DFT results

| formula | symmetry | case | functional | remark | result |
|---|---|---|---|---|---|
| CuLaO8W2(010) slab | P-1 | O-terminated, with O beneath | r2SCAN | - | tensile surface stress τ averaged over in-plane directions 1.6 N/m |
| m-zirconium oxide | - | pair made of Ca substituting for Zr and an O vacancy defect (CaZr–VO) | HSE06 | - | μ_spin(q = 0) 0 μB; μ_spin(q = -1) 1 μB; μ_spin(q = -2) 0 μB |
| rock-salt barium monoselenide | Fm-3m | Se vacancy defect (VSe) | DD-RSH-CAM | further charges may be stable | (2+/+) defect level above the top of the valence band 2.01 eV; (2+/+) defect level below the bottom of the conduction band 1.43 eV; (+/0) defect level above the top of the valence band 3.15 eV; (+/0) defect level below the bottom of the conduction band 0.29 eV |
| TeO2 (tellurium(IV) oxide) | Ima2 | (010) surface plane, O-terminated, with TeO2 beneath | r2SCAN | - | onset of empty surface states below the bulk CB edge 0.21 eV; tensile surface stress τ averaged over in-plane directions 0.0 N/m |
| Bi3IrO7(001) slab | Cmcm | Bi2O3-terminated, with 2 O beneath and, on the other side, terminated by 2 O, with BiIr beneath | r2SCAN | - | average surface energy of the two slab faces 0.68 J/m^2; mean tensile surface stress τ (in-plane average) 1.1 N/m |
| Ba2O4Ta(101) slab | I4/mmm | terminated by a half layer of O, with Ba beneath | r2SCAN | - | γ_surf 0.75 J/m^2 |
| C4Ti2V3(31-2) slab | C2/m | C4Ti2V3-terminated, with C4Ti2V3 beneath | r2SCAN | - | workfunction 4.03 eV |
| SrLa2S2F4 | I4/mmm | La vacancy, in the growth that favours it most | r2SCAN with HSE06 band edges | - | formation energy with the Fermi level at midgap 2.34 eV |